First-principles data

Sc2TiO3 (P-3m1) by r2SCAN meta-GGA => mean atomic volume 11 Å^3/atom
GeAs2S2Te2 (Pmm2) by DFT (PBEsol) => mean atomic volume 24 Å^3/atom